DFT results

With rev-vdW-DF2, we obtain for CH3CH(CH3)CH2C(CH3)CH3_ads on ruthenium (0001) a shortest bond from adsorbate C to surface Ru of 2.19 Å, a shortest bond from adsorbate H to surface Ru of 1.99 Å and a longest C-C bond length within the adsorbate of 1.54 Å.